| Formula | System | Method | Remark | Result |
|---|---|---|---|---|
| breaking of the Si–O bond by aqueous H₃PO₄ in a Si(OH)₃-OSi(NH₂)₃ cluster representing silicon oxynitride | 3 added explicit waters, c(etchant) = 1 mol/L, along the associative path | PBE0-D3(BJ)/SMD//B3LYP-D4 | this method missed its lab check; the change with temperature is unreliable | log10 of the Eyring rate per bond in s⁻¹ (80 °C, 1 mol/L of etchant) 2.3; log10 of the Eyring rate per bond in s⁻¹ (160 °C, 1 mol/L of etchant) 4.1 |
| P–O scission by HF(aq) in PO(OH)₂-OSi(OH)₃ (PSG cluster model) | 3 added explicit waters, c(etchant) = 1 mol/L, along the associative path | PBE0-D3(BJ)/SMD//B3LYP-D4 | this method missed its lab check | log10 of the Eyring rate per bond in s⁻¹ (25 °C, 1 mol/L of etchant) -8.6 |
| Si-Ge bond breaking by H2O, with assistance from NH₃, in the water-solvated SiH(GeH₃)(OH)-GeH₃ cluster model of SiGe | 3 added explicit waters, c(etchant) = 1 mol/L, along the associative path | PBE0-D3(BJ)/SMD//B3LYP-D4 | this method missed its lab check; the change with temperature is unreliable; ωB97M-V's barriers for Ge and SiGe are far above those from measured etch rates | log10 of the Eyring rate per bond in s⁻¹ (80 °C, 1 mol/L of etchant) 4.5 |
| Zr–O bond cleavage in Zr(OH)F₂-OZr(OH)₃ (a cluster model of ZrO₂) by HF in aqueous solution | 3 added explicit waters, c(etchant) = 1 mol/L, via initial addition of the new group to the metal | PBE0-D3(BJ)/SMD//B3LYP-D4 | this method missed its lab check; the change with temperature is unreliable; the metal has fewer neighbors than in many solids, so may react far more easily than its film; the metal may hold too few waters; ωB97M-V's barriers on metals are below measured ones; forms with a further bridge, which can be much lower, were left out | log10 of the Eyring rate per bond in s⁻¹ (80 °C, 1 mol/L of etchant) 5.7 |
| the aqueous cleavage of the Si-C bond of Si(OSiH3)2(OH)-CH3 (a cluster model of a low-k organosilicate) by H3PO4 | 3 further explicit waters, etchant at 1 mol/L, direct path with no adduct | PBE0-D3(BJ)/SMD//B3LYP-D4 | this method missed its lab check; the change with temperature is unreliable | log10 of the Eyring rate per bond in s⁻¹ (80 °C, 1 mol/L of etchant) -16.1; log10 of the Eyring rate per bond in s⁻¹ (160 °C, 1 mol/L of etchant) -13.0 |
| Sn–O bond cleavage in Sn(OH)-OSnOH (a cluster model of SnO) by HF in aqueous solution | 3 added explicit waters, c(etchant) = 1 mol/L, via initial addition of the new group to the metal | ωB97M-V/C-PCM//B3LYP-D4 | this method missed its lab check; the change with temperature is unreliable; rough, as its top isn't a saddle; the metal has fewer neighbors than in many solids, so may react far more easily than its film; the metal may hold too few waters; ωB97M-V's barriers on metals are below measured ones; forms with a further bridge, which can be much lower, were left out | log10 of the Eyring rate per bond in s⁻¹ (80 °C, 1 mol/L of etchant) 7.9 |
| oxidation of the Si–H bond in the silicon cluster model Si(SiH₃)₂(OH)–H by aqueous H₂SO₅ | microsolvated by 3 additional waters, 1 M etchant with its components preassociated, oxidation via a stepwise route | PBE0-D3(BJ)/SMD//B3LYP-D4 | this method missed its lab check; the change with temperature is unreliable | log10 of the Eyring rate per bond in s⁻¹ (80 °C, 1 mol/L of preassociated etchant) -4.0; log10 of the Eyring rate per bond in s⁻¹ (130 °C, 1 mol/L of preassociated etchant) -3.0 |
| B–N bond rupture of B(NH₂)₂–NHB(NH₂)₂, a boron nitride cluster model, by water-solvated F⁻ | 3 added explicit waters, c(etchant) = 1 mol/L, along the associative path | r2SCAN-D4/SMD//B3LYP-D4 | this method missed its lab check; the change with temperature is unreliable | log10 of the Eyring rate per bond in s⁻¹ (80 °C, 1 mol/L of etchant) -5.1 |
| the aqueous cleavage of the Sc-N bond of ScCl2(H2O)-NHSc(OH)2(H2O) (a cluster model of ScN) by H2O2 (keeping its O-O bond) | 3 further explicit waters, etchant at 1 mol/L, a path on which the metal first binds the new group | LC-ωPBE-D3(BJ)/SMD//B3LYP-D4 | this method missed its lab check; the change with temperature is unreliable; rough, as its top isn't a saddle; the metal has fewer neighbors than in many solids, so may react far more easily than its film; the metal may hold too few waters; ωB97M-V's barriers on metals are below measured ones; forms with a further bridge, which can be much lower, were left out | log10 of the Eyring rate per bond in s⁻¹ (80 °C, 1 mol/L of etchant) 3.8 |
| aqueous cleavage of the Si-C bond of Si(OH)2-CH2 in the ring Si(OH)2CH2(SiH2CH2) (a cluster model of SiC or SiCO) by F⁻ | 3 added explicit waters, c(etchant) = 1 mol/L, along the associative path | LC-ωPBE-D3(BJ)/SMD//B3LYP-D4 | this method missed its lab check; the change with temperature is unreliable | log10 of the Eyring rate per bond in s⁻¹ (80 °C, 1 mol/L of etchant) -1.6 |
| aqueous cleavage of the Si-O bond of Si(OH)2F-OH by F⁻ with NH4⁺ | associative reaction path, 1 M etchant as a preformed complex, 3 added explicit waters | ωB97M-V/C-PCM//B3LYP-D4 | this method missed its lab check; the change with temperature is unreliable | log10 of the Eyring rate per bond in s⁻¹ (80 °C, 1 mol/L of preassociated etchant) 5.3 |
| Si–Ge oxidation by H₂O₂(aq) in SiGe modeled as the Si(OH)₃-Ge(SiH₃)₃ cluster | 3 additional explicit water molecules, 1 M etchant, stepwise oxidation | PBE0-D3(BJ)/SMD//B3LYP-D4 | this method missed its lab check; the change with temperature is unreliable; ωB97M-V's barriers for Ge and SiGe are far above those from measured etch rates | log10 of the Eyring rate per bond in s⁻¹ (80 °C, 1 mol/L of etchant) 0.9 |
| the aqueous cleavage of the Ge-H bond of GeH2(GeH3)-H (a cluster model of germanium) by F⁻ with NH4⁺ | 3 further explicit waters, etchant at 1 mol/L, its parts already together, direct path with no adduct | PBE0-D3(BJ)/SMD//B3LYP-D4 | this method missed its lab check; the change with temperature is unreliable; ωB97M-V's barriers for Ge and SiGe are far above those from measured etch rates | log10 of the Eyring rate per bond in s⁻¹ (80 °C, 1 mol/L of preassociated etchant) -9.3 |
| the aqueous cleavage of the Si-N bond of Si(SiH3)3-NHSiH3 (a cluster model of silicon-rich nitride) by HF | 3 further explicit waters, etchant at 1 mol/L, associative path | PBE0-D3(BJ)/SMD//B3LYP-D4 | this method missed its lab check; the change with temperature is unreliable; ωB97M-V's Si-N barriers are far below those from measured etch rates | log10 of the Eyring rate per bond in s⁻¹ (80 °C, 1 mol/L of etchant) 2.1 |
| oxidation of the Ge–Ge bond in the Ge model cluster Ge(GeH₃)₃-GeH₃ by aqueous H₂O₂ | one-step oxidation, [etchant] = 1 M, 3 extra explicit H2O | LC-ωPBE-D3(BJ)/SMD//B3LYP-D4 | this method missed its lab check; ωB97M-V's barriers for Ge and SiGe are far above those from measured etch rates | log10 of the Eyring rate per bond in s⁻¹ (25 °C, 1 mol/L of etchant) -21.6 |
| aqueous cleavage of the Ge-Ge bond of Ge(OH)2-Ge on an edge of a ten-atom cage cut from germanium and capped with H, as on a (100) face (a cluster model of germanium) by water | +3 explicit H2O, pure H2O, direct, no adduct | PBE0-D3(BJ)/SMD//B3LYP-D4 | this method missed its lab check; the change with temperature is unreliable; rough, as its top isn't a saddle; ωB97M-V's barriers for Ge and SiGe are far above those from measured etch rates | log10 of the Eyring rate per bond in s⁻¹ (80 °C, in pure water) -7.6; log10 of the Eyring rate per bond in s⁻¹ (160 °C, in pure water) -5.4 |
| reaction in water in which H₂O₂, acting with HF, oxidizes the Si–Ge bond of SiH(OH)₂-GeH₃ (a molecular model of SiGe) | microsolvated by 3 additional waters, 1 M etchant with its components preassociated, oxidation via a stepwise route | r2SCAN-D4/SMD//B3LYP-D4 | this method missed its lab check; the change with temperature is unreliable; ωB97M-V's barriers for Ge and SiGe are far above those from measured etch rates | log10 of the Eyring rate per bond in s⁻¹ (80 °C, 1 mol/L of preassociated etchant) 3.5 |
| Si–H bond of SiH₂(NH₂)–H, a polysilazane or hydrogen-rich nitride cluster model, cleaved by OH⁻ in water | 3 added explicit waters, c(etchant) = 1 mol/L, along the associative path | r2SCAN-D4/SMD//B3LYP-D4 | this method missed its lab check; the change with temperature is unreliable | log10 of the Eyring rate per bond in s⁻¹ (80 °C, 1 mol/L of etchant) 5.4 |
| aqueous Zr-O scission with H₂O₂ as the etching species (no O-O cleavage, Zr(OH)₂F-OZr(OH)₃ cluster for ZrO₂) | 3 added explicit waters, c(etchant) = 1 mol/L, via initial addition of the new group to the metal | LC-ωPBE-D3(BJ)/SMD//B3LYP-D4 | this method missed its lab check; the change with temperature is unreliable; the metal has fewer neighbors than in many solids, so may react far more easily than its film; the metal may hold too few waters; ωB97M-V's barriers on metals are below measured ones; forms with a further bridge, which can be much lower, were left out | log10 of the Eyring rate per bond in s⁻¹ (80 °C, 1 mol/L of etchant) 4.4 |
| the aqueous cleavage of the Si-O bond of Si(CH3)F2-OSiH3 (a cluster model of a low-k organosilicate) by F⁻ | 3 further explicit waters, etchant at 1 mol/L, associative path | LC-ωPBE-D3(BJ)/SMD//B3LYP-D4 | this method missed its lab check; the change with temperature is unreliable; rough, as its top isn't a saddle | log10 of the Eyring rate per bond in s⁻¹ (80 °C, 1 mol/L of etchant) -1.4 |
| Si–N bond-breaking reaction between H₃PO₄ and Si(OH)₃-NHSiH₃ (silicon nitride in the cluster approximation) under aqueous conditions | 1 explicit waters beyond the reactants, c(etchant) = 1 mol/L, associative | PBE0-D3(BJ)/SMD//B3LYP-D4 | this method missed its lab check; the change with temperature is unreliable; ωB97M-V's Si-N barriers are far below those from measured etch rates | log10 of the Eyring rate per bond in s⁻¹ (80 °C, 1 mol/L of etchant) 6.5; log10 of the Eyring rate per bond in s⁻¹ (160 °C, 1 mol/L of etchant) 5.8 |
| aqueous cleavage of the Si-O bond of Si(CH₃)₂-O in the ring Si(CH₃)₂O(SiH₂O) (a cluster model of a low-k organosilicate) by HF₂⁻ | 3 added explicit waters, c(etchant) = 1 mol/L, along the associative path | ωB97M-V/C-PCM//B3LYP-D4 | this method missed its lab check; the change with temperature is unreliable | log10 of the Eyring rate per bond in s⁻¹ (80 °C, 1 mol/L of etchant) 6.1 |
| Si–H bond of the SiGe model cluster SiH₂(GeH₃)–H oxidized by aqueous CH3C(O)OOH in the presence of HF | microsolvated by 3 additional waters, 1 M etchant with its components preassociated, oxidation via a stepwise route | r2SCAN-D4/SMD//B3LYP-D4 | this method missed its lab check; the change with temperature is unreliable | log10 of the Eyring rate per bond in s⁻¹ (80 °C, 1 mol/L of preassociated etchant) -2.7 |
| H₃O⁺-assisted hydrolytic cleavage of the Ge–O linkage of GeF₃-OSiH₃ (a molecular model of SiGe oxide) in water | 3 added explicit waters, c(etchant) = 1 mol/L, along the associative path | LC-ωPBE-D3(BJ)/SMD//B3LYP-D4 | this method missed its lab check; the change with temperature is unreliable | log10 of the Eyring rate per bond in s⁻¹ (80 °C, 1 mol/L of etchant) 3.8; log10 of the Eyring rate per bond in s⁻¹ (160 °C, 1 mol/L of etchant) 3.4 |
| wet-etch reaction in which liquid water breaks the Si-Si bond of silicon modeled as a Si(OH)₃-SiF₃ cluster | associative route in pure H₂O, 3 explicit waters in addition to the reactants | ωB97M-V/C-PCM//B3LYP-D4 | this method missed its lab check; the change with temperature is unreliable | log10 of the Eyring rate per bond in s⁻¹ (80 °C, in pure water) 3.0; log10 of the Eyring rate per bond in s⁻¹ (160 °C, in pure water) 3.3 |
| hydrolytic cleavage of the germanium–silicon bond of the SiGe model compound Ge(SiH₃)(OH)₂-SiH₃ by H2O in an aqueous medium | associative route in pure H₂O, 4 explicit waters in addition to the reactants | PBE0-D3(BJ)/SMD//B3LYP-D4 | this method missed its lab check; the change with temperature is unreliable; ωB97M-V's barriers for Ge and SiGe are far above those from measured etch rates | log10 of the Eyring rate per bond in s⁻¹ (80 °C, in pure water) -10.2; log10 of the Eyring rate per bond in s⁻¹ (160 °C, in pure water) -7.8 |
| the aqueous oxidation of the Si-Ge bond of SiH3-GeH3 (a cluster model of SiGe) by H2O2 with NH3 | 3 further explicit waters, etchant at 1 mol/L, its parts already together, multistep oxidation | PBE0-D3(BJ)/SMD//B3LYP-D4 | this method missed its lab check; the change with temperature is unreliable; ωB97M-V's barriers for Ge and SiGe are far above those from measured etch rates | log10 of the Eyring rate per bond in s⁻¹ (80 °C, 1 mol/L of preassociated etchant) 0.6 |
| Si-O bond cleavage in Si(OH)₃-OH by HF in aqueous solution | 6 added explicit waters, c(etchant) = 1 mol/L, along the associative path | r2SCAN-D4/SMD//B3LYP-D4 | this method missed its lab check; the change with temperature is unreliable | log10 of the Eyring rate per bond in s⁻¹ (80 °C, 1 mol/L of etchant) 3.8 |
| F⁻-mediated splitting of Zr(OH)₃-OZr(OH)₃ (ZrO₂ model cluster) at its Zr–O bond under aqueous conditions | 1 supplementary explicit water, [etchant] 1 mol/L, the new group coordinating to the metal as the first step | ωB97M-V/C-PCM//B3LYP-D4 | this method missed its lab check; the change with temperature is unreliable; the metal has fewer neighbors than in many solids, so may react far more easily than its film; the metal may hold too few waters; with so few waters the barrier may be far off; ωB97M-V's barriers on metals are below measured ones; forms with a further bridge, which can be much lower, were left out | log10 of the Eyring rate per bond in s⁻¹ (80 °C, 1 mol/L of etchant) 1.5 |
| Si–N bond cleavage by aqueous OH⁻ in the silicon nitride cluster model Si(NH₂)₂(OH)-NHSiH₃ | 4 added explicit waters, c(etchant) = 1 mol/L, along the associative path | r2SCAN-D4/SMD//B3LYP-D4 | this method missed its lab check; the change with temperature is unreliable; ωB97M-V's Si-N barriers are far below those from measured etch rates | log10 of the Eyring rate per bond in s⁻¹ (80 °C, 1 mol/L of etchant) 4.4 |
| hydrolytic cleavage of the germanium–silicon bond of the SiGe model compound GeH₂(SiH₃)-SiH₃ by H2O in an aqueous medium | +6 explicit H2O, pure H2O, direct, no adduct | r2SCAN-D4/SMD//B3LYP-D4 | this method missed its lab check; the change with temperature is unreliable; rough, as its top isn't a saddle; ωB97M-V's barriers for Ge and SiGe are far above those from measured etch rates | log10 of the Eyring rate per bond in s⁻¹ (80 °C, in pure water) -16.1; log10 of the Eyring rate per bond in s⁻¹ (160 °C, in pure water) -12.3 |
| the aqueous cleavage of the Si-O bond of Si(OH)3-OB(OH)3⁻ (a cluster model of borosilicate glass) by water (helped by NH3) | 3 further explicit waters, etchant at 1 mol/L, associative path | ωB97M-V/C-PCM//B3LYP-D4 | this method missed its lab check; the change with temperature is unreliable | log10 of the Eyring rate per bond in s⁻¹ (80 °C, 1 mol/L of etchant) 0.9 |